DFT results

compound & space group & system & experiment & functional & remark & m$_{e}$* [mₑ] \\
\hline
hexagonal MgHCl & P6$_{3}$/mmc & (11$\bar{2}$0) in-plane biaxial strain of +2.25% & - & DFT-LDA & - & 0.37 \\
tetragonal K$_{2}$CdTiO$_{4}$ & I$\bar{4}$ & shear strain of +3.38% between the [001] and [110] directions & - & mBEEF & - & 0.73 \\
triclinic C$_{10}$ZnMn$_{2}$O$_{10}$ & P$\bar{1}$ & - & - & rVV10 & doubtful: two programs disagree under rVV10 & 3.61 \\
NaCaSbCl6 & P312 & - & - & DFT-LDA & - & 1.08 \\
orthorhombic LaTlS$_{2}$ & Imma & - & - & r2SCAN meta-GGA & - & 0.82 \\
AlOBr & Pmmn & - & - & rev-vdW-DF2 & - & 0.31 \\
trigonal SiSb$_{4}$Te$_{7}$ & P$\bar{3}$m1 & - & - & r2SCAN+rVV10 & doubtful: the gap is so narrow that the bands may be inverted & 0.10 \\
orthorhombic Pb$_{2}$MgSe$_{3}$ & Immm & (001) in-plane biaxial strain of +2% & - & EV93 & - & 0.23 \\
K2LiGaF6 & Fm-3m & at 10 GPa & - & vdW-DF3-opt2 & - & 0.74 \\
ZnAl2O4 spinel & Fd-3m & - & - & HSE06 hybrid DFT & - & 0.37 \\
trigonal Sr$_{2}$ZnH$_{6}$ & P$\bar{3}$m1 & - & - & M06-SX & - & 0.35 \\
H4CuO2Cl2 & Pmna & at 7.5 GPa & - & r2SCAN+D3(BJ) & doubtful & 1.73 \\
minium (trilead tetraoxide) & - & under uniaxial strain of -3.6% in the [110] direction, other dimensions fixed & - & r2SCAN meta-GGA & - & 0.37 \\
CsAuF6 & R-3 & - & - & r2SCAN meta-GGA & doubtful & 4.18 \\
Li2PtCl6 & Fm-3m & - & - & OFR2 & - & 0.54 \\
tetragonal strontium titanium trioxide & I4/m & (001) in-plane biaxial strain of -1% & SrTiO3 (phase not stated): electron mass 4.9 m_e (5.3e+20 carriers per cm³, 4.2 K, density-of-states, all ellipsoids, n-type hydrogen-reduced, magnetic susceptibility) & DFT (PBEsol) & - & 1.82 \\
GeH2I2 & C2/m & - & - & r2SCAN+rVV10 & - & 0.34 \\
orthorhombic phosphorus(III) fluoride & Ama2 & - & - & rev-vdW-DF2 & - & 2.13 \\
NaBrF2 & R-3m & at 10 GPa & - & DFT (PBEsol) & - & 0.73 \\
tetragonal Ag$_{2}$MgSiO$_{4}$ & I$\bar{4}$ & P = 6 GPa & - & HSE06 hybrid DFT & - & 0.40 \\
AgGaS2 & P3m1 & +1.5% uniaxial strain along [11-20] & - & SCAN+rVV10 & doubtful: the cells may differ in a second way, such as a distortion that only some of them made, so their differences needn't come from the stated change & 0.34 \\
tetragonal antimonyl bromide & P4/nmm & (001) in-plane biaxial strain of +1.5% & - & vdW-DF-cx & doubtful: it relaxed to a cell whose proportions differ from the given one's by over 8% & 0.42 \\
tetragonal SrLa$_{2}$Te$_{2}$F$_{4}$ & I4/mmm & - & - & r2SCAN meta-GGA & - & 0.48 \\
Cs2InSb & P21/m & -0.5% uniaxial strain along [010] & - & DFT (PBEsol) & doubtful: the gap is so narrow that the bands may be inverted & 0.53 \\